- monoclinic gallium oxide, Sn_Ga–Ca_Ga, charge +1, spin 1/2, on the Ga site with 6 O at a mean 2.00 Å and the Ga site with 6 O at a mean 2.00 Å, about C1 symmetry, nucleus: O with 3 Ga at 1.86 to 1.95 Å, 2.76 Å from the atom with the most spin: HSE integrated p spin density inside the atomic PAW sphere 0.037 electrons
- Si–O bond rupture in the Si(OH)3-OSi(NH2)3 cluster model of silicon oxynitride on acid hydrolysis by H3O⁺ in aqueous medium, 3 added explicit waters, c(etchant) = 1 mol/L, along the associative path: PBE0-D3(BJ)/SMD//B3LYP-D4 (remark: this method missed its lab check; the change with temperature is unreliable) log10 of the reaction rate per bond in 1/s from the Eyring equation at 80 °C with 1 M etchant -2.4, log10 of the reaction rate per bond in 1/s from the Eyring equation at 160 °C with 1 M etchant 0.6
- GaN (gallium nitride), F_i–O_N, charge 0, Cs symmetry, atom: the defect's F, with 3 Ga, 1 O and 2 N as neighbours: r²SCAN largest wavenumber from the one-atom partial Hessian (rest of the lattice frozen) 498 cm-1, Einstein wavenumber along the intermediate principal axis (all other atoms fixed) 391 cm-1, single-atom vibrational frequency in the softest direction with all other atoms frozen 387 cm-1
- the reaction SiH3N(CH3)2* → N(CH3)2* + SiH3* on Co/Si-terminated CoSi(100) precovered with 3.4 CO per nm², 1.17 nm² cell: harmonic transition-state theory on rev-vdW-DF2 (remark: this method missed its lab check on clean surfaces' barriers; an adsorbed state may be short-lived; it may split as it lands; only an estimate, as no saddle converged; may be too fast, as any rise to the separated fragments isn't counted) log10 of the forward rate coefficient in s⁻¹ at 200 °C 1.1, log10 of the forward rate coefficient in s⁻¹ at 300 °C 3.3, log10 of the forward rate coefficient in s⁻¹ at 400 °C 4.9
- gaseous IrBr(CO)2, name: bromodicarbonyliridium: G0W0@ωB97X-D3(BJ)//ωB97X-D3(BJ) (remark: not checked against measurements) vertical ionization energy from occupied level 7 (counted from the HOMO, degenerate levels as one) 12.9 eV, vertical ionization energy from occupied level 8 (counted from the HOMO, degenerate levels as one) 16.3 eV, vertical ionization energy from occupied level 9 (counted from the HOMO, degenerate levels as one) 16.8 eV, vertical ionization energy from occupied level 10 (counted from the HOMO, degenerate levels as one) 17.5 eV, vertical ionization energy from occupied level 11 (counted from the HOMO, degenerate levels as one) 19.7 eV, vertical ionization energy from occupied level 12 (counted from the HOMO, degenerate levels as one) 20.3 eV
- a-InGaZnO4 (low density, 5.24 g/cc), Zn atom (neighbours O at 1.94, 1.98, 2.00 and 2.09 Å; nearest metal Zn at 3.26 Å; 4.59 Å from the defect) at an O vacancy holding one H (charge 0; as H on metal; the missing O was bonded to 2 Ga and 1 Zn; nearest metals Ga at 2.1 Å, Ga at 2.5 Å, Zn at 2.7 Å, Ga at 3.4 Å and In at 3.4 Å): LAK on r2SCAN geometries (remark: a learned potential made the glass; this form is never the stable one in HSE06) s-projected atomic spin population (PAW sphere) 0.003 electrons, p component of the local spin magnetization in the PAW sphere 0.003 electrons, d spin density integrated over the atom's PAW sphere 0.002 electrons
- (101) surface of α-cristobalite SiO2 with 4.9 Q³ silanols/nm², band of the O-H stretch of weakly hydrogen-bonded OH bonded to Si (the lower in wavenumber of 2 such; 4 modes per cell) at the reacting site before the step O-H* + MoOCl4 → O-MoOCl3* + HCl, slab model with a cell area of 1.6 nm²: rev-vdW-DF2 mean internuclear distance r of the bonds taking part in the stretch 0.981 Å
- 2H-MoSe2 (space group P63/mmc), interstitial K: DD-RSH-CAM (remark: a lower state may be missing; this method missed its lab check) highest thermodynamically stable charge state 1 e, lowest stable charge state 0.00 e
- amorphous In-Ga-Zn oxide (In:Ga:Zn = 2:3:1), Ga atom (bonded to 5 O; 3.89 Å from the defect) at an O vacancy with one H 5.5 Å away (charge +1; as H on metal; the missing O was bonded to 1 In and 2 Ga; the metals nearest to the vacant site are Ga at 1.8 Å, Ga at 2.1 Å, In at 2.3 Å, Ga at 2.8 Å and Ga at 3.3 Å): HSE06 on r2SCAN geometries (remark: such values missed their lab check; a learned potential made the glass) ⁷¹Ga QCC (C_Q) 21.0 MHz
- amorphous In-Ga-Zn oxide (In:Ga:Zn = 2:1:2), Zn atom (neighbours O at 1.90, 1.96, 2.03 and 2.08 Å; nearest metal Zn at 2.68 Å; 3.79 Å from the defect) at interstitial H (charge +1; as a hydroxyl; nearest metals Zn at 2.4 Å, Zn at 2.5 Å, Zn at 2.5 Å, In at 2.6 Å and In at 3.0 Å): r2SCAN ΔSCF (remark: not checked against measurements; a learned potential made the glass; includes a lasting rearrangement of the glass; without the cell's charged background, about 0.2 eV higher per unit of positive charge) Zn 2p binding energy relative to the average for zinc in the defect-free film -0.12 eV
- clean Ge(001)-2×1, reaction S (adatom) + Ge (top layer) → S (top layer) + Ge (adatom) (an adatom's exchange into the top layer), 2.56 nm² cell: transition-state theory on RPBE//r2SCAN+rVV10 (remark: not checked against measurements) base-10 logarithm of the barrier-crossing rate constant in s⁻¹ at 300 °C 4.7, base-10 logarithm of the barrier-crossing rate constant in s⁻¹ at 400 °C 6.0, base-10 logarithm of the barrier-crossing rate constant in s⁻¹ at 500 °C 6.9
- the gas-phase dissociative electron attachment e⁻ + Zr(tBu)(OMe)3 → Zr(tBu)(OMe)2⁻ + OCH3: ωB97M-V//ωB97X-D3(BJ) (remark: not checked against measurements) thermochemical reaction threshold ΔE(0 K) 4.80 eV
- the gas-phase ion-pair formation e⁻ + IrCp(CO) → Ir(CO)⁺ + Cp⁻ + e⁻: CCSD(T)//ωB97X-D3(BJ) (remark: not checked against measurements; a ground state's spin is unsure) thermochemical reaction threshold ΔE(0 K) 10.05 eV
- the reactant complex of the gas-phase protolysis MoF5 + CH3OH → Mo(CH3O)F4 + HF, doublet: r2SCAN-D4//ωB97X-D3(BJ) (remark: not checked against measurements) relative enthalpy ΔH at 298 K (isolated reactants taken as zero) -101.0 kJ mol⁻¹
- bixbyite yttrium oxide, N_O–Al_Y, charge +2, spin 1/2, on the Y site with 6 O at a mean 2.28 Å, about C1 symmetry, nucleus: O with 1 Al at 1.81 Å and 3 Y at 2.30 to 2.45 Å, 2.73 Å from the atom with the most spin: r2SCAN on HSE06 geometries C_Q(¹⁷O) -1.85 MHz, Voronoi atomic spin population ρ 0.015 electrons
- bilayer of SnSSe (S-Sn-Se from the bottom) in AbC AcB stacking, site order: bottom to top, uppercase = anion: optB86b-vdW (remark: not checked against measurements) E_VBM − E_vac (top side) -5.889 eV, CBM vs. vacuum (top surface) -5.303 eV
- the reaction AlClI* → AlCl* + I* on Al-terminated NiAl(100): harmonic transition-state theory on rev-vdW-DF2 (remark: this method missed its lab check on barriers; the saddle is mainly another motion than the bond's breaking) log10 of the forward rate coefficient in s⁻¹ at 200 °C 12.1, log10 of the forward rate coefficient in s⁻¹ at 300 °C 12.1, log10 of the forward rate coefficient in s⁻¹ at 400 °C 12.2, log10 of the reverse rate coefficient in s⁻¹ per surface site at 300 °C, for unit coverages of the reacting species 6.4
- the aqueous conversion of [Hf(C4H6NO4)(OH)3(H2O)2] (octahedral, singlet, ligand bound by 1 carboxyl O, protonated at amine N) to [Hf(C4H5NO4)(OH)2(H2O)] (octahedral, singlet, ligand bound by 1 amine N and 2 carboxyl O), balanced by liquid water; ligand, in any protonation state: L-aspartate: ωB97M-V/SMD//B3LYP-D4 with 12 explicit outer waters and a learned potential's vibrations (remark: not checked against measurements; unsure by about 10 kJ/mol) Gibbs energy change under standard-state conditions at 25 °C 27.0 kJ mol⁻¹
- near-interface O vacancy in GeO2/Ge(001), at a depth of 0.9 Å in amorphous GeO2 from interface 2, 2-fold coordinated by Ge: r²SCAN (remark: one site in one model; shallow levels aren't counted) charge state stable for all Fermi levels in the Ge band gap 0.00 e
- VN (space group P-6m2), Ni migration by the vacancy mechanism, on N's site, paired with a vacancy of N: RPBE on r2SCAN geometries (remark: the same calculation in r2SCAN missed its lab check; a lower path may be missing) diffusion activation energy at constant vacancy concentration 2.10 eV
- pristine (110) face of RuO2, ordered monolayer of the alcohol C12H26O (R-OH → RO* + H*, R = dodecyl, H* on a surface anion): r2SCAN+rVV10 on rev-vdW-DF2 geometries (remark: not checked against measurements; r2SCAN+rVV10's magnetism here may be an artefact; a small difference, which magnifies errors; at one density or more, without spin, though the layer may be magnetic) reaction energy per additional molecule as coverage goes from 2.55 to 3.40 nm⁻² (negative if favourable) -2.2 eV
- surface step Al(CH3O)(CH3)2* → Al(CH3)2* + CH3O* on Al-terminated ZrAl3(110) with the D0₂₃ structure: harmonic transition-state theory on optB88-vdW//rev-vdW-DF2 (remark: the same calculation in rev-vdW-DF2 missed its lab check on barriers) log10 of the forward rate coefficient in s⁻¹ at 200 °C 6.9, log10 of the forward rate coefficient in s⁻¹ at 300 °C 7.9, log10 of the forward rate coefficient in s⁻¹ at 400 °C 8.6, log10 of the reverse rate coefficient in s⁻¹ per surface site at 300 °C, for unit coverages of the reacting species 9.4, log10 of the reactive sticking coefficient at 300 °C 0.0
- aluminum at the coincidence-lattice interface between the (111) face of Rh and the (0001) face of Ti, one solute atom per 1.00 nm², with Ti strained 1.6% and 1.6% to fit a 16:13 surface-cell match at 13.9° rotation: r²SCAN (remark: this method missed its lab check; an idealized interface, with no sites tried inside the Ti; the conductor would break within itself first) Rice-Wang change in cleavage work per impurity atom (negative when embrittling), impurity left on the Rh side of the cleaved interface -0.33 eV, ΔW_sep per unit area, solute staying with the Rh slab on separation -0.05 J m-2
- monoclinic hafnium oxide (space group P21/c, No. 14), O_i–Zr_Hf, charge +1, spin 1/2, about C1 symmetry, nucleus: O with 1 O at 1.37 Å, 2 Hf at 2.17 to 2.34 Å and 1 Zr at 2.29 Å, 1.37 Å from the atom with the most spin: PBEsol on HSE06 geometries (remark: this charge is never the stable one) isotropic hyperfine parameter a for ¹⁷O -9.11 MHz, anisotropic ¹⁷O hyperfine coupling constant b (A∥ = a + 2b) -27.2 MHz, C_Q(¹⁷O) -14.4 MHz, Voronoi atomic spin population ρ 0.146 electrons
- gas-phase protolysis NiCp(NO) + HCl → NiCl(NO) + CpH: transition-state theory with Eckart tunneling on ωB97M-V//ωB97X-D3(BJ) (remark: this method missed its lab check on rates; spin-contaminated; part of the path wasn't followed, so the barrier may be higher; a lower saddle may exist) log10(k_∞/k_coll) at 100 °C -13.4, log10(k_∞/k_coll) at 200 °C -11.1, log10(k_∞/k_coll) at 300 °C -9.5, log10(k_∞/k_coll) at 400 °C -8.5
- second intermediate in the cleavage of the Ge–Si bond of the SiGe cluster model GeH2F-SiH3 by OH⁻ in aqueous solution, 3 further explicit waters, etchant at 1 mol/L, associative path; at this point: with the bond broken and a new group on the center: B3LYP-D4/C-PCM germanium–silicon separation along the bond to the leaving group 4.377 Å, interatomic distance between Ge and O in the new bond 1.783 Å, angle of the new bond relative to the bond to the leaving group 43 °
- H abstraction from CH3OH* forming CH3O* and H* on Ru(0001) functionalized with 2.5 acac per nm², 1.59 nm² cell, acac: acetylacetonate: harmonic transition-state theory on optB88-vdW//rev-vdW-DF2 (remark: the same calculation in rev-vdW-DF2 missed its lab check on clean surfaces' barriers; any barrier to entering the layer is left out) log10 of the reactive sticking coefficient at 300 °C, neglecting site blocking by the layer -1.2
- rearranged configuration of clean monoclinic ZrO2(001) after HCl adsorption at 8.4 molecules/nm², in-plane supercell area: 1.07 nm2: HSE06//r2SCAN+rVV10 (remark: a rebuilt layer, which a real surface needn't reach) valence band edge of the top half of the slab, referenced to the vacuum level -8.85 eV, LUMO energy of the top half of the slab with respect to the vacuum level -4.12 eV
- rutile tin dioxide (space group P42/mnm, No. 136), Zn_Sn–Sb_Sn, charge +1, spin 1, about C1 symmetry, nucleus: Sn with 6 O at 2.00 to 2.14 Å, 2.14 Å from the atom with the most spin: DD-PBE0 on HSE06 geometries Voronoi atomic spin population ρ -0.006 electrons
- a-InGaO (In:Ga = 1:5), O atom (bonded to 3 Ga; 2.79 Å from the defect) at an O vacancy holding two H (charge +2; as one H on metal and a hydroxyl; the missing O was bonded to 3 Ga; nearest metals Ga at 1.8 Å, Ga at 2.1 Å, Ga at 2.1 Å, Ga at 3.1 Å and Ga at 3.6 Å): HSE06 on r2SCAN geometries (remark: such values missed their lab check; a learned potential made the glass) ¹⁷O QCC (C_Q) 4.37 MHz
- Ga dangling bond (backed by three N) with added OH near the interface of HfO2 on GaN(0001), 0.7 Å into the GaN from its (0001) gallium-face interface with HfO2 (interface 1): r²SCAN (remark: one site in one model; the passivant also bonds to other atoms; its depth differs with its charge; this method missed its lab check) O-H bond length, charge state 0 0.968 Å, harmonic wavenumber of the O-H stretching vibration for charge state 0 3710 cm-1, O-H stretch wavenumber with anharmonic correction, charge 0 3532 cm-1, harmonic O–²H stretching frequency, charge state 0 2701 cm-1, anharmonic O-D stretching frequency, charge state 0 2606 cm-1
- gas-phase formation of TaH2(CH3)Cl2 and AlH2(CH3) from TaH(CH3)2Cl2 and AlH3 via ligand exchange: r2SCAN-D4//ωB97X-D3(BJ) (remark: not checked against measurements) H(TS) − ΣH(isolated starting reactants) at 298 K for step 2 of 2 on the singlet path -44.0 kJ mol⁻¹